Computed values

According to DFT (PBEsol), NbCrSr₂O₆ in C2/m (remark: not the ground state) has a V/N of 12 Å³ per atom. According to DFT (r2SCAN), Hg₆MgTe₇ in R3m (+0.8% uniaxial deformation along [0001]) has an avg. transverse strain ε_T of -0.217 %. At the DFT (PBEsol) level, Sc4SnN2S in P-6m2 shows an average DOS within approximately ±0.2 eV of the Fermi level of 0.343 states/eV per atom, a polycrystalline shear modulus in the Voigt-Reuss-Hill approximation of 92.50 GPa, an aggregate Young's modulus Y (VRH) of 224.6 GPa, an elastic stiffness constant C11 of 255.2 GPa, an elastic stiffness constant C12 of 70.23 GPa and an elastic stiffness constant C13 of 67.23 GPa. According to DFT (PBEsol), Ba2SrIn in P4/mmm has an intrinsic resistivity at 300 K of 66 uOhm cm. At the DFT-LDA level, GaPtLaN in P4/nmm shows an average DOS within approximately ±0.2 eV of the Fermi level of 0.321 states/eV per atom. At the hybrid DFT (HSE06) level, PdCoNb₄Ti₆ in I4/mmm shows an average DOS within approximately ±0.4 eV of the Fermi level of 1.034 states/eV per atom. According to PET-OMat-S (machine-learned potential), Zn₂CdMg in I4̄m2 has an elastic stiffness constant C11 of 52.36 GPa, an elastic stiffness constant C12 of 55.61 GPa, an elastic stiffness constant C13 of 35.82 GPa, an elastic stiffness constant C33 of 62.58 GPa and an elastic stiffness constant C44 of 4.25 GPa. At the PET-OMAD-S (machine-learned potential) level, SnAgY₂ in P4/mmm shows a V/N of 24 Å³ per atom. At the rigid-ion Morse (force field) level, ZnGeO₃ in Amm2 (+0.8% uniaxial deformation along [010]) shows a V/N of 14 Å³ per atom. According to PBE0, chalcopyrite SnZnN₂ has a calculated E_g (direct) of 1.817 eV. At the DFT-LDA level, vacancy-ordered double perovskite PtRb₂Cl₆ shows a calculated E_g (direct) of 1.559 eV. According to DFT (r2SCAN), Al₄Ag₃CuTa₄ in P2/m has an average DOS within approximately ±0.4 eV of the Fermi level of 0.510 states/eV per atom, a maximum phonon frequency at Γ (simulation cell) of 482.4 cm-1 and an enthalpy of mixing ΔH_mix from the Imma end members TaCuAl and TaAgAl of 5.938 meV/atom.